First-principles data

We ran HSE06 on the (100) surface of Sn2SbSe4 (Fdd2) (3.5 Å film) (remark: doubtful: it includes the strain energy of another functional's geometry) and found that its surface energy γ is 0.2 J/m2.
We ran MACE-MPA-0 (machine-learned potential) on the (110) surface of tetragonal Zr₅RuCo₄ (P4/mmm) (9.0 Å film) and found that its surface energy γ is 1.5 J/m2.